Calculated properties

We ran rev-vdW-DF2 on the band of the bend of OH bonded to Hf and Zr (one mode per cell) at the reacting site after the step Zr-O-H* + Hf(NMe2)4 → Zr-O-Hf(NMe2)3* + HNMe2 (earlier: ZrCl4 binds at O-H and loses Cl as HCl, then H2O replaces the grafted group's Cl with OH, releasing HCl (three times)) on α-cristobalite SiO2(101) surface with 4.9 single silanol groups per nm² (1.6 nm² supercell) (remark: not checked against measurements; the product may have lower forms) and found that its IR intensity per cell with the field normal to the surface is 50 km/mol.